Simulation summary

- TiV (P4/nmm), (001) surface, 12.9 Å film: MACE-MPA-0 (machine-learned potential) surface energy σ 1.47 J/m^2